Formula	Space group	Case	Method	Remark	Result
reaction Al(acac)(CH3)2* → Al(CH3)2* + acac* on Mo(111)	-	acac: acetylacetonate	rev-vdW-DF2	this method missed its lab check; the barrier may be far too high, as the path may not begin at the reactant's lowest pose	intrinsic activation energy of the surface step, from the adsorbed reactant 0.44 eV; transition-state energy relative to the gas-phase reactant -2.60 eV
the gas-phase dissociative ionization e⁻ + SnCl2(NCMe) → SnCl(NCMe)⁺ + Cl + 2 e⁻	-	NCMe: acetonitrile	CCSD(T)//ωB97X-D3(BJ)	not checked against measurements	minimum energy thermochemically required for the reaction at 0 K 9.96 eV
glassy Ga2O3	-	O atom (bonded to 3 Ga; 2.54 Å from the defect) at interstitial H (charge -1; as a hydroxyl; nearest metals Ga at 2.4 Å, Ga at 2.4 Å, Ga at 2.8 Å, Ga at 3.2 Å and Ga at 3.4 Å)	HSE06 on r2SCAN geometries	such values missed their lab check; a learned potential made the glass; metals trap two of the electrons, and in HSE06 such forms are almost never as stable as charge +1; includes a lasting rearrangement of the glass	C_Q(¹⁷O) 5.40 MHz
the gas-phase reaction Ga(tBu)3 + HF → Ga(tBu)2F + isobutane	-	-	ωB97M-V//PBE0-D3(BJ)	not checked against measurements; the barrier from the reactants' complex may be much higher	ΔH^‡ at 298 K for one step, referenced to isolated reactants 7.3 kJ/mol; activation Gibbs energy ΔG‡ at 298 K and 1 bar for a single step, with separated reactants as the zero of energy 50 kJ/mol; activation Gibbs energy ΔG‡ at 500 K and 1 bar for a single step, with separated reactants as the zero of energy 79 kJ/mol; activation Gibbs energy ΔG‡ at 700 K and 1 bar for a single step, with separated reactants as the zero of energy 108 kJ/mol
a-Ga-Zn-O (Ga:Zn = 1:2) containing an H_i defect	-	charge -1, hydroxyl O bonded to Zn at 2.02, 2.04 and 2.38 Å, next O at 2.46 Å from H	r²SCAN	a learned potential made the glass; this method's wavenumbers just missed their lab check	harmonic O–H bond-stretching wavenumber 3733 cm-1; d_O-H 0.967 Å; Bader net charge on hydrogen 0.57 e
amorphous In-Ga-Zn oxide (In:Ga:Zn = 1:2:1)	-	Zn atom (neighbours O at 1.90, 1.94 and 2.00 Å; nearest metal Ga at 2.85 Å; 1.85 Å from the defect) with the most spin in its sphere at an O vacancy (charge +1; the missing O was bonded to 1 Ga and 3 Zn; nearest metals Zn at 1.8 Å, Zn at 1.8 Å, Zn at 2.1 Å, Ga at 2.7 Å and In at 3.5 Å)	HSE06 on r2SCAN geometries	not checked against measurements; a learned potential made the glass; it may ionize in a larger cell; the isotropic part lacks core polarization; this form is never the stable one in HSE06	a_iso(⁶⁷Zn) 265 MHz; ⁶⁷Zn hyperfine principal value (smallest in magnitude) 254 MHz; ⁶⁷Zn hyperfine principal value (intermediate in magnitude) 258 MHz; ⁶⁷Zn hyperfine principal value (largest in magnitude) 282 MHz
ferroelectric LiTaO3	#161	Ru interstitial (Ru_{i}), atoms exchanged with reservoirs of the pure elements	r2SCAN with HSE06 band edges	a lower state may be missing; not checked against measurements	energy of defect formation with the Fermi level at the gap centre 1.59 eV; stable charge state q at midgap E_F 3 e
4H-SiC	#186	P interstitial (P_{i}), 4H structure, net charge +3	GGA-PBEsol	from a small supercell, whose images affect the defect strongly; the force constants are rough	on-site force constant of P along the softest direction 20.4 eV/Å²; on-site force constant of P along the intermediate principal axis 24.8 eV/Å²; maximum principal value of the onsite force-constant tensor Φ_ii of the phosphorus atom 24.8 eV/Å²
excess oxygen atom in a-TiN	-	in one cell, at the highest saddle of the easiest endless path, with nearby atoms Ti 1.90, Ti 1.95, Ti 1.97, Ti 2.13 Å away, without zero-point energy	r²SCAN	not checked against measurements; for H in metallic glasses such barriers are mostly above the measured ones; a learned potential made the glass	activation energy of permeability (per atom, from triplet-state O2 gas) -1.64 eV
glassy InGaZnO4	-	In atom (bonded to 5 O; 3.04 Å from the defect) at interstitial H (charge -1; as a hydroxyl; nearest metals Ga at 2.5 Å, Zn at 2.7 Å, In at 3.0 Å, In at 3.2 Å and Zn at 3.6 Å)	r²SCAN	such values missed their lab check, which had only other elements; a learned potential made the glass; metals trap two of the electrons, and in HSE06 such forms are almost never as stable as charge +1; includes a lasting rearrangement of the glass	¹¹⁵In quadrupolar coupling constant C_Q -354 MHz; asymmetry parameter of the nuclear quadrupole interaction 0.52
gaseous Ti(CH2SiMe3)Cl3⁺	-	doublet, cation of: trichloro(trimethylsilylmethyl)titanium	ωB97X-D3(BJ)	the ion is at best metastable	Ti partial atomic charge (Hirshfeld) 0.49 e; Hirshfeld charge on the trimethylsilylmethyl ligand 0.60 e; per-atom Cl Hirshfeld charge -0.03 e; Hirshfeld atomic spin population of titanium 0.20; Hirshfeld spin population on the trimethylsilylmethyl ligand 0.79; spin population (Hirshfeld) of each chlorine atom 0.00
the gas-phase dissociative electron attachment e⁻ + InHF → InH⁻ + F	-	-	B2GP-PLYP-D3(BJ)//ωB97X-D3(BJ)	not checked against measurements	minimum energy thermochemically required for the reaction at 0 K 3.31 eV
clean Cu(111)	-	HfCl4 adsorbed on a full inhibitor layer of hexafluoroacetylacetone (enol) (bound by Hhfac → C5HO2F6* + ½ H2; 2.7 per nm²), less one molecule per cell,, 1.48 nm² periodic slab model	transition-state theory on rev-vdW-DF2//r2SCAN+rVV10	not checked against measurements; with estimated vibrations	k_B T² d ln k_des/dT for molecular desorption at 250 °C 0.60 eV; common logarithm of k_des in s⁻¹ for the molecularly adsorbed species leaving intact at 150 °C 9.7; common logarithm of k_des in s⁻¹ for the molecularly adsorbed species leaving intact at 250 °C 11.1; common logarithm of k_des in s⁻¹ for the molecularly adsorbed species leaving intact at 350 °C 12.0
SiCl2* on Co/Si-terminated CoSi(100) precovered with 10.2 O*/nm²	-	periodic surface cell of 1.17 square nanometres	rev-vdW-DF2	the surface itself rearranges; the layer rearranges into a lower form than its reference; the layer has a lower arrangement that the search missed; may include a further rebuilding of the surface	net Bader charge of the adsorbate 0.17 e; adsorption-induced work function shift Δφ -0.01 eV; harmonic ν_max of the adsorbate 522 cm-1
polar orthorhombic (Pca21) HfO2 with Ti on 18.8% of the cation sites	-	fully relaxed, single Hf26Ti6O64 SQS	r2SCAN+rVV10	not checked against measurements; uncertain, as one strain is very soft	bulk modulus (Voigt–Reuss–Hill average) 172 GPa; Hill-averaged shear modulus 106 GPa
the gas-phase reaction Al(CH3)3 + HOSiH2OSiH2OH → Al(OSiH2OSiH2OH)(CH3)2 + CH4	-	second reactant: a molecular model of a pair of neighbouring silanols; surface modeled: silica	ωB97X-D3(BJ)	the new group bends back onto the metal, which a surface may not allow	length of the newly formed Al–O bond in the first product 1.75 Å; Mayer bond order of the new Al-O bond in the first product 0.94; length of the newly formed H–O bond in the first product 0.97 Å; Mayer bond order of the new H-O bond in the first product 0.90; Hirshfeld atomic charge of aluminum in product 1 0.52 e